First-principles data

With r2SCAN+rVV10, we obtain for a cluster of 3 Mg atoms on Si(111) with each top Si atom bonded to one CH$_3$ (unreacted with the surface) (remark: this method missed its lab check) an energy change on going from the flat-lying to the heaped or upright form of 0.16 eV.
Calculations on an Al dopant on a C site in 4H-SiC (P6$_3$mc, No. 186) (on the quasi-cubic site of C, net spin 1 μB at charge +2 and 2 μB at charge +1, in a metastable form at charge +1) with HSE06 + one-dimensional multiphonon theory (remark: the same atoms are lower as another defect; the spin is unsure; a lower electronic state was found; the carrier changes its orbital on the way; from an extrapolated curve; other routes probably dominate; such values missed their lab check badly, and real capture can be far faster) yield a direct nonradiative multiphonon hole capture cross section at T = 300 K, initial charge state +1 of 9.3e-19 cm², a direct nonradiative multiphonon hole capture cross section at T = 150 K, initial charge state +1 of 1.8e-19 cm², a direct nonradiative multiphonon hole capture cross section at T = 450 K, initial charge state +1 of 1.8e-18 cm², a C$_p$ (300 K, direct multiphonon capture, defect charge q = +1 before capture) of 8.5e-12 cm³/s and an activation energy of the hole capture cross section near 300 K for charge state +1 of 0.05 eV.